| Compound | Symmetry | System | Functional | Remark | Isotropic hyperfine constant a(²⁹Si) [MHz] | Silicon-29 dipolar hyperfine coupling constant (A∥ − A_iso)/2 [MHz] |
|---|---|---|---|---|---|---|
| 4H-carborundum | - | complex of F at the C position and Ge at the Si position, 4H polytype, charge 0, spin 1/2, on the hexagonal site of Si and the quasi-cubic site of C, about C1 symmetry, nucleus: Si with 3 C at 1.83 to 1.85 Å and 1 Si at 2.65 Å, with the most spin | DD-PBE0 on HSE06 geometries | the isotropic part lacks core polarization | -105 | -52.3 |
| Si (elemental silicon) | - | complex of a substitutional Pt impurity and a substitutional Te impurity, charge +1, spin 1/2, about Cs symmetry, nucleus: Si with 3 Si at 2.32 to 2.36 Å and 1 Pt at 2.33 Å, 2.33 Å from the atom with the most spin | PBEsol on HSE06 geometries | the isotropic part lacks core polarization | -43.6 | -16.4 |
| beta-Si3N4 | P63/m | Hg on Si's site, charge +1, spin 3/2, about C1 symmetry, nucleus: Si with 4 N at 1.71 to 1.74 Å, 1.74 Å from the atom with the most spin, the lower in isotropic coupling's size of 2 such | HSE | the ground state is unsure; the isotropic part lacks core polarization | 9.58 | -0.11 |
| sinoite (disilicon dinitride oxide) | - | complex of B at the Si position and an O antisite on the N site, charge -1, spin 1/2, about C1 symmetry, nucleus: Si with 1 O at 1.65 Å and 3 N at 1.69 to 1.75 Å, 3.07 Å from the atom with the most spin | DD-PBE0 on HSE06 geometries | this charge is never the stable one; the isotropic part lacks core polarization | -174 | -6.56 |
| HfSiO4 | I41/amd | Ti on Hf's site, charge +1, spin 1/2, about C1 symmetry, nucleus: Si with 4 O at 1.61 to 1.67 Å, 1.67 Å from the atom with the most spin | HSE | the isotropic part lacks core polarization | 24.3 | -0.83 |
| alpha-quartz silicon(IV) oxide | P3₂21 | complex of N at the O position and a Li interstitial, charge +1, spin 1/2, about C1 symmetry, nucleus: Si with 3 O at 1.60 to 1.61 Å and 1 N at 1.73 Å, 1.73 Å from the atom with the most spin | r2SCAN on HSE06 geometries | the isotropic part lacks core polarization | 37.3 | -0.55 |